At the PET-MAD-S 1.6 (machine-learned potential) level, SnGe in P$\bar{3}$m1, trigonal shows a formation energy of 0.1 eV/atom.
Experimentally, NbS2 (phase not stated) has a formation enthalpy of -356 kJ/mol (298.15 K). According to LDA, NbS$_2$ in P6$_3$/mmc, hexagonal (remark: doubtful: it includes the strain energy of another functional's geometry) has a formation energy of -1.2 eV/atom.
At the SevenNet-0 (machine-learned potential) level, NiPd$_2$IrGe$_2$ in P2$_1$/m, monoclinic shows a formation energy of -0.4 eV/atom.
At the r²SCAN level, In$_6$Te$_2$Se$_3$S in Cm, monoclinic (remark: doubtful: it includes the strain energy of another functional's geometry) shows a formation energy of -0.5 eV/atom.
At the PET-OMAD-S+D3(BJ) (machine-learned potential) level, AlGaZn$_3$N$_4$ in Cc, monoclinic shows a formation energy of -0.4 eV/atom.
At the PBEsol level, a sheet of GaAl$_3$P$_2$Br$_2$ shows a formation energy of -0.5 eV/atom.
Experimentally, CdSeO3 (phase not stated) has a formation enthalpy of -137.5 kcal/mol, or -1.193 eV/atom (298 K). At the SevenNet-0 (machine-learned potential) level, CdSeO3 in Pnma shows a formation energy of -1.0 eV/atom.
According to PW91, a sheet of Mg$_3$Br$_5$Cl has a formation energy of -1.7 eV/atom.